Computed values

At the rev-vdW-DF2 level, Bi2Sb2STe5 (space group R3m, rhombohedral) (uniaxial [11-20] strain of +1%) shows a strain-induced change in total energy of 0.480 meV/atom and a uniaxial stress σ (positive in tension) of 0.479 GPa.
At the PET-MAD-S 1.6 (machine-learned potential) level, ZnSr3 (space group P4/mmm, tetragonal) (+3% (001) biaxial strain, out-of-plane dimension fixed) shows a strain-induced change in total energy of 8.676 meV/atom and a half-trace of the in-plane stress tensor (compression negative) of 1.025 GPa.
At the GGA-PBEsol level, Zn2Rh3Sb (space group P-3m1, trigonal) (-2.4% axial strain along [11-20] at fixed cross-section) (remark: doubtful: a reported test of magnetic order or of stability may not show what is said of it) shows a strain-induced change in total energy of 8.015 meV/atom.
At the GGA-PBEsol level, FeRb2F5 (space group P4/mmm, tetragonal) (uniaxial [001] strain of +1.5%) shows a strain-induced change in total energy of 1.079 meV/atom and a uniaxial stress σ (positive in tension) of 1.248 GPa.
According to PET-OMat-S+D3(BJ) (machine-learned potential), UMgBa2O6 (space group Fm-3m, cubic) (+2% isotropic strain within the (111) plane) has a strain-induced change in total energy of 7.830 meV/atom and a half-trace of the in-plane stress tensor (compression negative) of 4.115 GPa.
At the Stillinger-Weber (force field) level, Hg3CdSTe3 (space group Amm2, orthorhombic) (+2% isotropic strain within the (001) plane) shows a strain-induced change in total energy of 4.466 meV/atom and a half-trace of the in-plane stress tensor (compression negative) of 1.117 GPa.
At the MACE-MPA-0 (machine-learned potential) level, cubic BaFeO3 (space group Pm-3m) (+2.4% uniaxial strain along [001]) shows a strain-induced change in total energy of 2.782 meV/atom and a uniaxial stress σ (positive in tension) of 2.765 GPa.
At the r2SCAN+rVV10 level, C4N5Se3 (space group P-1, triclinic) (+2% isotropic strain within the (001) plane) shows a strain-induced change in total energy of 1.619 meV/atom and a half-trace of the in-plane stress tensor (compression negative) of 0.820 GPa.